Calculations on SrPbTi2O6 (P4/mmm) with DFT (PBEsol) yield a calculated band gap of 1.92 eV. Experimentally, Pb0.5Sr0.5TiO3 (alloy) has an optical gap of 3.55 eV (film). With PBE0@PBE, we obtain for Ge1 O8 Si2 Sn1 (Immm, no. 71) a calculated band gap of 5.14 eV. Calculations on HfTiSiGeO8 (I-4m2) with DFT-LDA yield a calculated band gap of 2.91 eV. With HSE06@PBE, we obtain for K1 La1 O6 Sn2 (P4/mmm, no. 123) a calculated band gap of 3.16 eV. Calculations on Ge1 Sb8 Si5 (Pm, no. 6) with DFT (PBE) yield a calculated band gap of 0.00 eV. With HSE03, we obtain for magnesium silicon nitride (P3m1, no. 156) (on the lattice of MgGeN2) a calculated band gap of 2.10 eV. When unstrained MgSiN2 (Pna21) is measured, the band gap is 5.6 eV (X-ray emission and absorption). With HSE06 hybrid DFT, we obtain for Cu2 O1 Se1 (P-6m2, no. 187) a calculated band gap of 0.00 eV. With GW (G0W0@PBE), we obtain for In2O3 (P-3m1) a calculated band gap of 1.29 eV. Experimentally, In2O3 (cubic, Ia-3) has a band gap of 2.8 eV. Calculations on Ge1 Hf1 O4 (P-3m1, no. 164) (at 2 GPa) with HSE06@PBE yield a calculated band gap of 4.39 eV. With BLYP, we obtain for Hg4Se3S (P-43m) a calculated band gap of 0.00 eV. With r2SCAN meta-GGA, we obtain for Al1 As5 Ga6 P2 (R3m, no. 160) (-2% uniaxial strain along [0001]) a calculated band gap of 1.20 eV. Calculations on zinc-blende cadmium telluride with HSE06@PBE yield a calculated band gap of 1.42 eV. Measurements on it find a band gap of 1.44 eV (298 K). Calculations on Co7 Ge6 Ta4 (Im-3m, no. 229) with DFT (PBEsol) yield a calculated band gap of 0.00 eV. Calculations on O6 Si2 Ti1 (C2, no. 5) (+2% biaxial strain in the (100) plane, other dimensions held) with r2SCAN meta-GGA yield a calculated band gap of 4.71 eV. With r2SCAN meta-GGA, we obtain for C3 Hf3 N4 Nb4 (Cm, no. 8) (+1% uniaxial strain along [010]) a calculated band gap of 0.00 eV. Calculations on potassium niobium oxide (Pm-3m, no. 221) (+1.5% biaxial strain in the (001) plane) with GW (G0W0@PBEsol) yield a calculated band gap of 2.48 eV.